Computed values

Q: What does r2SCAN on r2SCAN+rVV10 geometries give for a C atom (bonded to 3 H and Si; C-Si 1.86 Å; one of 2 alike) of intact adsorbed SiMe3(OEt) on dehydrated amorphous SiO2 with strained, exposed Si sites and 1.4 free OH/nm² (coverage 0.69 per nm²) (remark: one small patch, and a learned potential made the glass; the surface is metastable, as it has a lower form)?
A: The Bader charge on C in the ground state is -0.78 e, the Bader charge of C with the core hole (hole charge included) is -1.42 e, the change in adsorbate Bader electron population from the ground state to the core-hole state (overestimates electron transfer) is 0.06 and the full span of initial-state C 1s XPS shifts within the set of like atoms (highest − lowest) is 0.15 eV.

Task: estimate the r2SCAN on r2SCAN+rVV10 geometries result for a C atom (in C2H6, which has no bond to the surface; bonded to 3 H and C; one of 2 alike) of reacted AlMe3 (split into CH3Al (on F) and C2H6 (with no bond to the surface)) on fluorinated monoclinic HfO2(-111), with 18.3 F per nm² (coverage 0.76 per nm²) (remark: the surface is metastable, as it has a lower form; other products may be lower).
Answer: Bader charge on C in the ground state 0.03 e, Bader charge of C with the core hole (hole charge included) -1.09 e, change in adsorbate Bader electron population from the ground state to the core-hole state (overestimates electron transfer) 0.05 and full span of initial-state C 1s XPS shifts within the set of like atoms (highest − lowest) 0.24 eV

Task: estimate the r2SCAN on r2SCAN+rVV10 geometries result for a C atom (bonded to 2 H, C and Al; one of 3 alike) of intact adsorbed AlEt3 on Ru(0001), with a quarter layer of O in hcp hollows (2×2) (coverage 0.99 per nm²).
Answer: Bader charge on C in the ground state -0.59 e, Bader charge of C with the core hole (hole charge included) -1.31 e and change in adsorbate Bader electron population from the ground state to the core-hole state (overestimates electron transfer) 0.38